{"formula": "SiHBr3(ads) → SiHBr2(ads) + Br(ads) on hexagonal MoSi2(10-11) (Si termination)", "xc": "optB88-vdW//rev-vdW-DF2", "remark": "the same calculation in rev-vdW-DF2 missed its lab check; the saddle is mainly another motion than the bond's breaking; further bonds break past the saddle", "E_TS − E_IS, with the adsorbed reactant as initial state [eV]": 0.38, "E_TS relative to the gas-phase reactant [eV]": -0.25}
{"formula": "H2O2_ad → 2 OH_ad on Rh(111)", "xc": "rev-vdW-DF2", "remark": "this method missed its lab check; the saddle is mainly another motion than the bond's breaking", "E_TS − E_IS, with the adsorbed reactant as initial state [eV]": 0.04, "E_TS relative to the gas-phase reactant [eV]": -0.60}
{"formula": "H-transfer step from adsorbed CNH2 to the Ru(0001) surface, CNH2* → CNH* + H*", "xc": "optB88-vdW//rev-vdW-DF2", "remark": "the same calculation in rev-vdW-DF2 missed its lab check", "E_TS − E_IS, with the adsorbed reactant as initial state [eV]": 1.23}
{"formula": "elementary step *HF → *F + *H on Ir(111)", "xc": "r2SCAN+rVV10//rev-vdW-DF2", "remark": "the same calculation in rev-vdW-DF2 missed its lab check", "E_TS − E_IS, with the adsorbed reactant as initial state [eV]": 0.44, "E_TS relative to the gas-phase reactant [eV]": 0.22}
{"formula": "reaction CH4* → CH3* + H* on Mo(110) precovered with 5.3 CH3 per nm²", "case": "1.12 nm² cell", "xc": "rev-vdW-DF2", "remark": "this method missed its lab check on clean surfaces' barriers; the barrier may be too high, as the path starts above the reactants' lowest state", "E_TS − E_IS, with the adsorbed reactant as initial state [eV]": 1.06, "activation energy of the reverse reaction from the separately adsorbed products [eV]": 1.03, "E_TS relative to the gas-phase reactant [eV]": 0.93, "E_TS(covered) − E_TS(clean), both relative to the gas phase [eV]": 0.37}
{"formula": "the reaction Mo(NH)Cl3* → MoNCl3* + H* on Mo/N-terminated β-Mo2N(001)", "xc": "r2SCAN+rVV10//rev-vdW-DF2", "remark": "the same calculation in rev-vdW-DF2 missed its lab check; the program warned about an electronic state", "E_TS − E_IS, with the adsorbed reactant as initial state [eV]": 1.08}
{"formula": "reaction Si(CH3)3(N(C(CH3)(NCH3))(CH3))* → Si(CH3)2(N(C(CH3)(NCH3))(CH3))* + CH3* on Cu(111)", "xc": "optB88-vdW//rev-vdW-DF2", "remark": "the same calculation in rev-vdW-DF2 missed its lab check", "E_TS − E_IS, with the adsorbed reactant as initial state [eV]": 1.68, "E_TS relative to the gas-phase reactant [eV]": 0.54}
{"formula": "elementary step CH2OH* → CH2* + OH* over (Ni,Si)-terminated NiSi(010) indexed with b < a < c", "xc": "optB88-vdW//rev-vdW-DF2", "remark": "the same calculation in rev-vdW-DF2 missed its lab check", "E_TS − E_IS, with the adsorbed reactant as initial state [eV]": 0.41}